First-principles data

ordered InTe$_{0.5}$Se$_{0.5}$ in P$\bar{3}$m1, no. 164 | r²SCAN+D3(BJ) | calculated band gap 0.63 eV
RuZn$_4$ in I4/m, no. 87, $\mathrm{Al_{Zn}}$ center, substituted fraction x = 1/20 | r²SCAN | density of states within about 0.4 eV of the Fermi level 0.345 states/eV per atom
CaSnO$_3$ in P2$_1$/c, no. 14, neutral $\mathrm{V_{Ca}}$ center, cell size N$_{atoms}$ = 40 | r²SCAN | net spin moment of the cell 2 μB | largest spin moment on one atom 0.442 μB
YbMnSb$_2$ in P4/nmm, no. 129, neutral $\mathrm{V_{Sb}}$ center (8-fold site), cell size N$_{atoms}$ = 32 | HSE (remark: doubtful; 4f moments left out) | net spin moment of the cell 0.250 μB | largest spin moment on one atom 4.138 μB
Rh$_5$Ga$_2$Ge in Pbam, no. 55, neutral $\mathrm{Ga_{Rh}}$ center (next to 4 Ga, 1 Ge and 8 Rh), cell size N$_{atoms}$ = 32 | GGA-PBEsol | density of states within about 0.4 eV of the Fermi level 0.505 states/eV per atom
KLi$_2$F$_3$ in I4/mmm, no. 139, (100) facet, 3.8 Å thick film | HSE | mean distance to the nearest neighbour 1.952 Å | distance between the film's outermost nuclei 2.013 Å | shortest distance between two atoms 1.793 Å
Bi3TeS2 in P-3m1, neutral Bi vacancy (next to 6 S), 48-atom cell, from the pure elements | rVV10 (remark: doubtful) | defect formation energy 2.75 eV
LaRuRhAs2 in I-4m2, neutral La-on-Ru antisite, 25-atom cell | r²SCAN | density of states within about 0.4 eV of the Fermi level 0.494 states/eV per atom
SrMg$_2$SnSi in I4mm, no. 107, $\mathrm{Sb_{Sn}}$ center, substituted fraction x = 1/5 | optB88-vdW | density of states within about 0.4 eV of the Fermi level 0.306 states/eV per atom
Mg4NiCu2 in R-3m, neutral Cu interstitial, 28-atom cell | r²SCAN | largest shift of a host atom 0.076 Å
Ta7NbPb in Imm2 | r²SCAN | density 15.45 g/cm³ | mean distance to the nearest neighbour 2.837 Å | mean distance from Nb to its 14 nearest neighbours 3.076 Å | mean distance from Ta to its 14 nearest neighbours 3.088 Å
ordered Hf$_{0.5}$Ti$_{4.5}$Ge$_3$ in P312, no. 149, $\mathrm{C_{Ge}}$ center, substituted fraction x = 1/12 | r²SCAN | lattice constant a 7.502 Å | lattice constant c 5.236 Å | mean distance from the doped site to its 11 nearest neighbours 2.681 Å | change in volume per atom -2.390 %
Mg$_3$Y$_3$Rh$_2$Zn in P31m, no. 157 | r²SCAN | lattice constant a 7.376 Å | lattice constant c 4.032 Å
CoPdNi2Te6 in R3, Mn substituting for Ni (next to 1 Pd and 6 Te), 1 in 6 | GGA-PBEsol | substitution energy 0.37 eV
Ca$_3$NbN$_3$ in Cmcm, no. 63, $\mathrm{C_{N}}$ center (6-fold site), substituted fraction x = 1/12 | GGA-PBEsol (remark: doubtful) | calculated widest gap near the Fermi level 0.489 eV
TiRh$_3$ in Pm$\bar{3}$m, no. 221, $\mathrm{Al_{Ti}}$ center, substituted fraction x = 1/8 | GGA-PBEsol | density of states within about 0.4 eV of the Fermi level 0.887 states/eV per atom
Fe3Si in P63/mmc, In substituting for Si, 25% In | GGA-PBEsol | lattice constant a 5.066 Å | lattice constant c 4.114 Å | mean distance from the doped site to its 12 nearest neighbours 2.574 Å | change in volume per atom 8.175 %
A15 Ti$_3$Pt, $\mathrm{Ir_{Ti}}$ center, substituted fraction x = 1/24 | HSE | density of states within about 0.4 eV of the Fermi level 0.729 states/eV per atom
Ti$_3$Ni$_2$Si$_3$ in Cmcm, no. 63, neutral $\mathrm{V_{Ni}}$ center, cell size N$_{atoms}$ = 48 | GGA-PBEsol | density of states within about 0.4 eV of the Fermi level 0.674 states/eV per atom
K$_2$Po in Fm$\bar{3}$m, no. 225, neutral $\mathrm{V_{Po}}$ center, 24-atom supercell, Po-rich conditions | HSE (remark: doubtful: it includes the strain energy of another functional's geometry) | defect formation energy 3.55 eV
MgYHgTl in F$\bar{4}$3m, no. 216, (110) facet, 10.2 Å thick film | SevenNet-0 (machine-learned potential) | surface energy 0.51 J/m2
Rb$_2$NaMnH$_6$ in P$\bar{3}$m1, no. 164 | HISS | calculated gap between filled and empty levels 3.554 eV
PdNi$_4$, (100)-cut slab, approx. thickness: 7 Å, orientation: {211} (parent cubic basis), substitution: Fe for outermost Ni | PBEsol+SOC | net moment 1.03 μB/atom
In2Al5P4Sb3 in Cm, neutral P-on-Sb antisite (next to 3 Al and 1 In), 70-atom cell, from the pure elements | r²SCAN | defect formation energy -0.79 eV